Relaxed structures from a DFT study of the reaction O-H* + HfCl4 → O-HfCl3* + HCl (first ligand exchange) on chlorinated α-Al2O3(0001), with 5.1 terminal Cl and 5.1 bridging OH per nm²

They can include metastable forms, forms that only their symmetry keeps from distorting, and reference structures, such as a clean host or a free molecule. Many lattices were held, and may come from another functional. Learned potentials proposed many of the starting structures, and made any amorphous part.

A slab (56 Al, 17 Cl, 13 H, 1 Hf and 84 O atoms), relaxed in r2SCAN+rVV10 with the first 49 atoms held:
171
Lattice="12.5758 0 0 -6.2879 10.891 0 0 0 30" pbc="T T F"
Cl 7.958 1.451 6
Cl 3.473 2.996 6
Cl -1.035 4.543 6
Cl 7.07 6.114 6
Cl 2.557 7.667 6
Cl -1.926 9.218 6
Cl 6.163 10.778 6.001
H 1.761 1.189 7.833
H 9.84 2.75 7.829
H 5.354 4.301 7.833
H 0.86 5.86 7.831
H -3.632 7.416 7.831
H 4.453 8.972 7.831
H -0.038 10.528 7.832
Al 7.937 1.525 8.087
Al 3.446 3.079 8.087
Al -1.046 4.635 8.087
Al 7.04 6.192 8.087
Al 2.547 7.748 8.087
Al -1.944 9.303 8.087
Al 6.141 10.86 8.087
O 1.212 1.088 8.631
O 9.296 2.645 8.631
O 4.805 4.2 8.631
O 0.312 5.756 8.629
O -4.177 7.312 8.631
O 3.905 8.868 8.629
O -0.585 10.424 8.63
O 10.987 0.624 8.8
O 3.785 1.535 8.829
O 6.496 2.179 8.801
O -0.706 3.09 8.828
O 2.005 3.735 8.8
O 7.378 4.646 8.828
O -2.487 5.291 8.801
O 2.886 6.202 8.827
O 5.598 6.847 8.8
O -1.605 7.758 8.828
O 1.106 8.403 8.801
O 6.479 9.314 8.828
O -3.385 9.958 8.801
O 1.988 10.87 8.827
Al 5.338 1.126 9.641
Al 0.847 2.682 9.64
Al 8.931 4.238 9.641
Al 4.44 5.794 9.639
Al -0.051 7.35 9.64
Al -4.543 8.906 9.64
Al 3.542 10.462 9.64
Al 2.734 0.521 9.986
Al 10.816 2.076 9.988
Al 6.331 3.631 9.992
Al 1.835 5.183 9.977
Al -2.66 6.743 9.977
Al 5.427 8.302 9.979
Al 0.936 9.862 9.984
O 4.316 0.084 10.882
O 6.753 0.563 10.935
O 9.603 0.962 10.941
O -0.187 1.637 10.88
O 2.255 2.101 10.912
O 5.131 2.519 10.941
O 7.892 3.187 10.906
O 10.329 3.655 10.914
O 0.624 4.07 10.92
O 3.412 4.74 10.876
O 5.846 5.214 10.907
O 8.71 5.632 10.917
O -1.088 6.299 10.874
O 1.35 6.754 10.878
O 4.221 7.18 10.901
O 7 7.866 10.871
O -3.139 8.33 10.898
O -0.279 8.753 10.906
O 2.503 9.425 10.881
O 4.947 9.892 10.898
O -4.764 10.304 10.921
Al 12.554 0.007 11.736
Al 3.58 3.114 11.738
Al -0.918 4.66 11.741
Al 7.174 6.236 11.725
Al 2.684 7.766 11.709
Al -1.814 9.336 11.714
Al 8.079 1.564 11.79
Al 0.909 2.596 12.24
Al 4.512 5.695 12.237
Al -0.002 7.221 12.205
Al -4.474 8.825 12.231
Al 3.596 10.369 12.241
Al 5.418 1.04 12.259
Al 8.994 4.154 12.257
O 7.443 4.751 13.045
O 2.978 6.289 13.043
O -1.514 7.875 13.034
O 1.328 8.202 12.966
O 3.809 8.714 13.018
O 6.562 9.424 13.049
O -3.132 9.847 13.041
O 8.315 0.111 13.113
O 11.207 0.491 13.079
O 1.076 0.966 13.098
O 3.873 1.643 13.061
O 9.161 2.518 13.129
O -0.63 3.188 13.058
O 2.242 3.607 13.063
O 4.686 4.071 13.116
O -2.248 5.172 13.062
O 0.188 5.613 13.076
O 5.835 6.721 13.05
O 8.274 7.204 13.075
O -0.649 10.329 13.141
O 6.715 2.025 13.208
Al 0.945 9.688 13.914
Al 2.651 0.532 13.98
Al 10.743 2.086 14.013
Al 6.254 3.667 14.044
Al 1.757 5.201 13.988
Al -2.72 6.772 13.998
Al 5.351 8.301 13.962
Al 3.627 3.048 14.33
Al -0.837 4.616 14.342
Al 7.232 6.163 14.306
Al 2.748 7.711 14.318
Al -1.73 9.279 14.303
Al 6.33 10.813 14.34
Al 8.134 1.531 14.452
O 2.309 9.288 15.05
O 0.713 4.173 15.145
O 8.78 5.777 15.085
O 1.585 6.647 15.148
O 4.303 7.306 15.134
O -0.199 8.915 15.137
O -4.681 10.403 15.142
O 9.7 1.031 15.192
O 2.48 1.982 15.177
O 5.16 2.654 15.223
O -1.991 3.548 15.186
O 6.07 5.127 15.189
O -2.894 8.244 15.161
O 5.178 9.748 15.187
O 3.269 4.638 15.347
O -1.174 6.23 15.337
O 6.869 7.751 15.319
O -2.12 10.886 15.275
O -0.326 1.511 15.357
O 7.843 3.21 15.364
Al 3.592 10.242 15.686
O 7.143 0.757 15.866
Al 1.033 2.631 15.893
Al 9.214 4.322 15.929
Al 4.615 5.768 15.89
Al 0.204 7.39 15.901
Al -4.348 8.851 15.879
Al 5.424 1.13 15.98
H 11.654 1.403 16.123
H 2.697 4.547 16.131
H 6.307 7.651 16.108
H -2.669 10.709 16.062
H 7.273 3.136 16.176
H -1.67 6.075 16.185
Cl -2.857 5.204 17.801
Cl 3.108 9.793 17.792
Cl 5.101 0.407 18.004
Hf 7.8 0.916 18.022
Cl 1.099 2.726 17.98
Cl 4.525 5.901 17.975
Cl 0.136 7.441 17.991
Cl -4.43 8.939 17.967
Cl 9.876 2.02 18.138
Cl 6.803 3.119 18.121
Cl 7.527 0.261 20.213

A slab (56 Al, 17 Cl, 13 H, 1 Hf and 84 O atoms), relaxed in r2SCAN+rVV10 with the first 49 atoms held:
171
Lattice="12.5758 0 0 -6.2879 10.891 0 0 0 30" pbc="T T F"
Cl 7.958 1.451 6
Cl 3.473 2.996 6
Cl -1.035 4.543 6
Cl 7.07 6.114 6
Cl 2.557 7.667 6
Cl -1.926 9.218 6
Cl 6.163 10.779 6.001
H 1.761 1.189 7.833
H 9.84 2.751 7.829
H 5.354 4.301 7.833
H 0.86 5.86 7.831
H -3.632 7.416 7.831
H 4.453 8.972 7.831
H -0.038 10.528 7.832
Al 7.937 1.525 8.087
Al 3.446 3.079 8.087
Al -1.046 4.635 8.087
Al 7.04 6.192 8.087
Al 2.547 7.748 8.087
Al -1.944 9.303 8.087
Al 6.141 10.86 8.087
O 1.212 1.088 8.631
O 9.296 2.645 8.631
O 4.805 4.2 8.631
O 0.312 5.756 8.629
O -4.177 7.312 8.631
O 3.905 8.869 8.629
O -0.585 10.424 8.63
O 10.987 0.624 8.8
O 3.785 1.535 8.829
O 6.496 2.179 8.801
O -0.706 3.09 8.828
O 2.005 3.735 8.8
O 7.378 4.647 8.828
O -2.487 5.291 8.801
O 2.886 6.202 8.827
O 5.598 6.847 8.8
O -1.605 7.758 8.828
O 1.106 8.403 8.801
O 6.479 9.314 8.828
O -3.385 9.959 8.801
O 1.988 10.87 8.827
Al 5.338 1.126 9.641
Al 0.847 2.682 9.64
Al 8.931 4.238 9.641
Al 4.44 5.794 9.639
Al -0.051 7.35 9.64
Al -4.543 8.906 9.641
Al 3.542 10.462 9.64
Al 2.731 0.523 9.983
Al 10.817 2.077 9.981
Al 6.324 3.634 9.983
Al 1.837 5.186 9.982
Al -2.658 6.743 9.987
Al 5.433 8.297 9.99
Al 0.936 9.856 9.979
O 4.299 0.081 10.879
O 6.738 0.543 10.896
O 9.606 0.961 10.907
O -0.184 1.639 10.873
O 2.252 2.106 10.906
O 5.113 2.522 10.913
O 7.896 3.201 10.877
O 10.339 3.663 10.906
O 0.628 4.078 10.918
O 3.414 4.75 10.875
O 5.855 5.214 10.921
O 8.71 5.636 10.931
O -1.088 6.304 10.89
O 1.353 6.77 10.902
O 4.224 7.185 10.919
O 7.012 7.854 10.898
O -3.137 8.325 10.924
O -0.277 8.74 10.922
O 2.509 9.412 10.872
O 4.95 9.881 10.906
O -4.759 10.298 10.923
Al 12.565 0.008 11.726
Al 8.065 1.558 11.718
Al 3.579 3.119 11.731
Al -0.906 4.662 11.747
Al 2.679 7.781 11.725
Al -1.811 9.35 11.733
Al 7.175 6.217 11.768
Al 5.403 1.039 12.235
Al 0.913 2.593 12.238
Al 8.994 4.13 12.237
Al 4.519 5.704 12.245
Al 0.009 7.256 12.228
Al 3.607 10.367 12.232
Al -4.476 8.802 12.261
O 8.348 0.067 13.035
O 11.222 0.501 13.041
O 3.864 1.634 13.048
O 6.724 2.047 13.032
O 9.176 2.49 13.047
O 2.97 6.295 13.047
O 1.085 0.964 13.088
O -0.623 3.201 13.055
O 2.242 3.607 13.055
O 4.696 4.076 13.1
O 7.498 4.777 13.103
O -2.272 5.143 13.073
O 0.186 5.63 13.092
O 5.848 6.722 13.078
O -1.546 7.869 13.063
O 1.325 8.259 13.062
O 3.777 8.727 13.076
O 6.564 9.414 13.054
O -3.164 9.811 13.102
O -0.726 10.292 13.079
O 8.305 7.167 13.172
Al 2.654 0.54 14.011
Al 10.733 2.079 13.97
Al 6.278 3.638 14.015
Al 1.762 5.17 13.985
Al -2.672 6.7 13.96
Al 5.356 8.306 13.99
Al 0.845 9.862 13.98
Al 8.13 1.476 14.296
Al 3.664 3.034 14.323
Al 2.762 7.694 14.31
Al -1.797 9.269 14.331
Al 6.32 10.826 14.312
Al -0.878 4.611 14.374
Al 7.266 6.162 14.412
O 9.68 1.063 15.133
O -0.234 8.852 15.131
O 5.129 9.781 15.123
O -4.7 10.451 15.148
O 6.972 0.43 15.163
O 2.488 2.002 15.163
O 5.203 2.624 15.151
O 7.763 3.098 15.167
O 10.545 3.498 15.153
O 0.689 4.191 15.167
O 6.089 5.111 15.213
O 1.628 6.631 15.183
O 4.305 7.293 15.153
O -0.318 1.521 15.331
O 3.277 4.621 15.313
O -1.279 6.255 15.251
O -2.997 8.177 15.313
O 2.34 9.281 15.276
O -2.111 10.852 15.309
O 8.85 5.716 15.411
O 6.881 7.767 15.374
Al 0.122 7.249 15.69
Al 5.538 1.086 15.898
Al 1.043 2.633 15.886
Al 4.624 5.742 15.899
Al 3.689 10.401 15.873
H 7.316 2.946 16.041
H 11.713 1.397 16.127
Al 9.167 4 16.095
H 2.767 4.495 16.135
H 6.262 7.684 16.13
H 1.834 9.198 16.105
Al -4.6 9.085 16.195
H -2.553 10.652 16.163
Hf -2.614 6.881 16.949
Cl 8.195 3.105 17.837
Cl -1.801 4.764 17.797
Cl -0.172 7.476 17.837
Cl -2.904 9.246 17.85
Cl 6.539 9.485 17.766
Cl 3.249 10.363 17.923
Cl 5.34 1.072 17.976
Cl 1.095 2.647 17.975
Cl 4.376 5.724 17.975
Cl 7.986 6.536 18.154

A slab (56 Al, 17 Cl, 13 H, 1 Hf and 84 O atoms), relaxed in r2SCAN+rVV10 with the first 49 atoms held:
171
Lattice="12.5758 0 0 -6.2879 10.891 0 0 0 30" pbc="T T F"
Cl 7.958 1.451 6
Cl 3.473 2.996 6
Cl -1.035 4.543 6
Cl 7.07 6.114 6
Cl 2.557 7.667 6
Cl -1.926 9.218 6
Cl 6.163 10.779 6.001
H 1.761 1.189 7.833
H 9.84 2.751 7.829
H 5.354 4.301 7.833
H 0.86 5.86 7.831
H -3.632 7.416 7.831
H 4.453 8.972 7.831
H -0.038 10.528 7.832
Al 7.937 1.525 8.087
Al 3.446 3.079 8.087
Al -1.046 4.635 8.087
Al 7.04 6.192 8.087
Al 2.547 7.748 8.087
Al -1.944 9.303 8.087
Al 6.141 10.86 8.087
O 1.212 1.088 8.631
O 9.296 2.645 8.631
O 4.805 4.2 8.631
O 0.312 5.756 8.629
O -4.177 7.312 8.631
O 3.905 8.869 8.629
O -0.585 10.424 8.63
O 10.987 0.624 8.8
O 3.785 1.535 8.829
O 6.496 2.179 8.801
O -0.706 3.09 8.828
O 2.005 3.735 8.8
O 7.378 4.647 8.828
O -2.487 5.291 8.801
O 2.886 6.202 8.827
O 5.598 6.847 8.8
O -1.605 7.758 8.828
O 1.106 8.403 8.801
O 6.479 9.314 8.828
O -3.385 9.959 8.801
O 1.988 10.87 8.827
Al 5.338 1.126 9.641
Al 0.847 2.682 9.64
Al 8.931 4.238 9.641
Al 4.44 5.794 9.639
Al -0.051 7.35 9.64
Al -4.543 8.906 9.641
Al 3.542 10.462 9.64
Al 2.737 0.52 9.985
Al 10.816 2.078 9.977
Al 6.323 3.63 9.981
Al 1.836 5.189 9.982
Al -2.654 6.747 9.987
Al 5.428 8.3 9.982
Al 0.936 9.853 9.986
O 4.307 0.075 10.89
O 6.739 0.544 10.91
O 9.603 0.97 10.916
O -0.189 1.64 10.864
O 2.252 2.104 10.9
O 5.119 2.519 10.918
O 7.895 3.198 10.883
O 10.335 3.663 10.909
O 0.627 4.076 10.916
O 3.415 4.746 10.871
O 5.855 5.209 10.916
O 8.708 5.632 10.932
O -1.09 6.306 10.89
O 1.353 6.771 10.905
O 4.225 7.184 10.916
O 7.01 7.853 10.879
O -3.135 8.325 10.924
O -0.275 8.741 10.933
O 2.508 9.414 10.872
O 4.94 9.887 10.891
O -4.753 10.299 10.917
Al 12.56 0.005 11.705
Al 8.064 1.556 11.728
Al 3.578 3.112 11.724
Al -0.905 4.667 11.747
Al 7.171 6.229 11.733
Al 2.68 7.781 11.733
Al -1.806 9.34 11.768
Al 0.906 2.599 12.231
Al 8.994 4.137 12.227
Al 4.508 5.699 12.233
Al 3.598 10.364 12.232
Al 5.407 1.015 12.252
Al 0.017 7.263 12.252
Al -4.472 8.816 12.251
O 8.346 0.065 13.043
O 11.211 0.504 13.045
O 3.861 1.62 13.042
O 2.244 3.602 13.049
O 2.976 6.294 13.041
O 6.532 9.412 12.988
O 1.073 0.968 13.056
O 6.728 2.052 13.062
O 9.159 2.524 13.1
O -0.63 3.2 13.05
O 4.683 4.073 13.094
O 7.494 4.75 13.113
O -2.274 5.149 13.076
O 0.184 5.621 13.074
O 5.851 6.711 13.056
O 8.304 7.184 13.149
O -1.543 7.875 13.078
O 1.341 8.263 13.068
O 3.785 8.723 13.064
O -3.138 9.799 13.104
O -0.714 10.283 13.135
Al 2.636 0.517 13.97
Al 10.747 2.085 13.978
Al 6.235 3.634 13.998
Al 1.76 5.18 13.981
Al -2.665 6.718 13.952
Al 5.352 8.312 13.963
Al 0.864 9.811 14.062
Al 8.114 1.437 14.301
Al 3.635 3.014 14.317
Al 7.228 6.183 14.343
Al 2.755 7.693 14.325
Al 6.314 10.819 14.271
Al -0.839 4.66 14.372
Al -1.753 9.25 14.412
O -4.718 10.355 14.996
O 9.671 1.085 15.122
O 2.473 1.958 15.148
O 5.186 2.606 15.13
O 0.704 4.163 15.133
O 1.603 6.606 15.146
O 4.316 7.272 15.14
O 5.172 9.762 15.129
O 6.963 0.407 15.175
O -1.983 3.531 15.167
O 6.099 5.102 15.197
O -0.211 8.781 15.191
O 3.28 4.595 15.331
O 8.812 5.75 15.284
O -1.282 6.292 15.276
O 6.843 7.809 15.293
O 2.408 9.298 15.29
O -0.31 1.49 15.36
O 7.728 3.022 15.368
O -2.976 8.189 15.403
O -2.125 10.83 15.424
Al 9.104 4.069 15.786
Al 3.733 10.424 15.845
Al 5.527 1.067 15.897
Al 1.046 2.62 15.886
Al 4.62 5.723 15.892
Al 0.266 7.275 16.045
H 6.231 7.644 16.032
H 2.746 4.473 16.14
Al -4.481 9.015 16.073
H 11.761 1.29 16.175
H 7.17 2.886 16.162
H 1.992 9.012 16.204
H -2.72 10.755 16.219
Hf -2.536 6.696 16.965
Cl 1.481 8.197 17.698
Cl -4.293 10.382 17.747
Cl -0.46 5.693 17.82
Cl 5.794 1.425 17.947
Cl 9.185 4.321 17.921
Cl 7.836 7.271 17.878
Cl 4.065 10.749 17.894
Cl 1.198 2.821 17.962
Cl 4.517 5.716 17.978
Cl -1.686 8.569 18.078

A slab (56 Al, 17 Cl, 13 H, 1 Hf and 84 O atoms), relaxed in r2SCAN+rVV10 with the first 49 atoms held:
171
Lattice="12.5758 0 0 -6.2879 10.891 0 0 0 30" pbc="T T F"
Cl 7.958 1.451 6
Cl 3.473 2.996 6
Cl -1.035 4.543 6
Cl 7.07 6.114 6
Cl 2.557 7.667 6
Cl -1.926 9.218 6
Cl 6.163 10.778 6.001
H 1.761 1.189 7.833
H 9.84 2.75 7.829
H 5.354 4.301 7.833
H 0.86 5.86 7.831
H -3.632 7.416 7.831
H 4.453 8.972 7.831
H -0.038 10.528 7.832
Al 7.937 1.525 8.087
Al 3.446 3.079 8.087
Al -1.046 4.635 8.087
Al 7.04 6.192 8.087
Al 2.547 7.748 8.087
Al -1.944 9.303 8.087
Al 6.141 10.86 8.087
O 1.212 1.088 8.631
O 9.296 2.645 8.631
O 4.805 4.2 8.631
O 0.312 5.756 8.629
O -4.177 7.312 8.631
O 3.905 8.868 8.629
O -0.585 10.424 8.63
O 10.987 0.624 8.8
O 3.785 1.535 8.829
O 6.496 2.179 8.801
O -0.706 3.09 8.828
O 2.005 3.735 8.8
O 7.378 4.646 8.828
O -2.487 5.291 8.801
O 2.886 6.202 8.827
O 5.598 6.847 8.8
O -1.605 7.758 8.828
O 1.106 8.403 8.801
O 6.479 9.314 8.828
O -3.385 9.958 8.801
O 1.988 10.87 8.827
Al 5.338 1.126 9.641
Al 0.847 2.682 9.64
Al 8.931 4.238 9.641
Al 4.44 5.794 9.639
Al -0.051 7.35 9.64
Al -4.543 8.906 9.64
Al 3.542 10.462 9.64
Al 2.741 0.515 9.988
Al 10.812 2.079 9.977
Al 6.328 3.631 9.983
Al 1.836 5.189 9.979
Al -2.655 6.747 9.988
Al 5.43 8.298 9.979
Al 0.935 9.853 9.989
O 4.316 0.069 10.899
O 6.744 0.537 10.921
O 9.603 0.963 10.922
O -0.191 1.64 10.863
O 2.253 2.102 10.902
O 5.122 2.516 10.919
O 7.9 3.191 10.877
O 10.336 3.66 10.909
O 0.625 4.076 10.919
O 3.413 4.743 10.865
O 5.851 5.215 10.909
O 8.714 5.633 10.921
O -1.085 6.309 10.881
O 1.352 6.77 10.904
O 4.227 7.19 10.911
O 7.007 7.858 10.874
O -3.131 8.33 10.928
O -0.273 8.747 10.941
O 2.511 9.414 10.875
O 4.942 9.882 10.899
O -4.76 10.301 10.919
Al 12.551 0.007 11.705
Al 8.068 1.561 11.739
Al 3.584 3.114 11.719
Al -0.918 4.68 11.737
Al 7.18 6.229 11.737
Al 2.683 7.777 11.723
Al -1.807 9.326 11.799
Al 0.898 2.604 12.216
Al 9.003 4.142 12.24
Al 4.522 5.697 12.229
Al -4.47 8.812 12.242
Al 3.594 10.364 12.237
Al 5.412 1.008 12.252
Al 0.018 7.262 12.254
O 1.05 0.975 13.048
O 3.864 1.61 13.045
O -0.634 3.183 13.047
O 2.248 3.593 13.049
O 7.464 4.74 13.047
O 2.985 6.291 13.01
O 6.551 9.405 13.026
O 8.35 0.058 13.074
O 11.207 0.491 13.052
O 6.733 2.034 13.06
O 9.164 2.508 13.097
O 4.678 4.062 13.085
O -2.252 5.158 13.068
O 0.184 5.61 13.078
O 5.845 6.714 13.064
O 8.274 7.181 13.105
O -1.51 7.864 13.092
O 1.354 8.274 13.062
O 3.784 8.733 13.085
O -3.144 9.84 13.094
O -0.709 10.288 13.195
Al 2.594 0.534 13.908
Al 1.768 5.175 13.94
Al 10.733 2.074 13.998
Al 6.258 3.622 13.974
Al -2.72 6.737 14
Al 5.353 8.293 13.974
Al 0.884 9.818 14.056
Al 8.127 1.453 14.337
Al 3.646 3.025 14.32
Al -0.833 4.569 14.338
Al 7.252 6.131 14.34
Al 2.765 7.686 14.306
Al 6.3 10.814 14.283
Al -1.689 9.24 14.489
O 9.684 1.048 15.149
O 2.518 1.929 15.147
O 5.198 2.581 15.1
O 0.737 4.133 15.125
O 1.629 6.596 15.071
O 4.314 7.271 15.128
O 5.187 9.738 15.149
O -4.71 10.431 15.051
O 6.975 0.417 15.226
O -1.998 3.521 15.18
O 6.084 5.067 15.159
O 8.803 5.708 15.156
O -2.935 8.172 15.177
O -0.116 8.699 15.229
O -0.32 1.5 15.322
O 7.762 3.057 15.318
O 3.307 4.598 15.377
O -1.184 6.148 15.36
O 6.902 7.731 15.392
O 2.402 9.277 15.378
Al 5.46 1.033 15.844
Al -4.351 8.932 15.803
Al 1.071 2.585 15.872
Al 9.128 4.159 15.89
Al 4.653 5.735 15.888
Al 3.764 10.403 15.895
O -1.936 10.538 15.856
Al 0.259 7.135 15.986
H 11.74 1.372 16.142
H 7.21 2.959 16.114
H 2.669 4.576 16.117
H -1.76 6.083 16.147
H 6.323 7.617 16.169
H 1.821 9.192 16.166
Cl 5.139 1.61 17.931
Cl 0.951 6.412 17.865
Cl -4.475 9.537 17.871
Cl 1.045 2.559 17.959
Cl 9.013 4.129 17.977
Cl 4.854 5.944 17.959
Cl -1.977 7.554 18.035
Hf -1.79 9.921 17.988
Cl 4.018 10.588 17.961
Cl 0.561 9.734 18.149
Cl -2.289 10.386 20.196
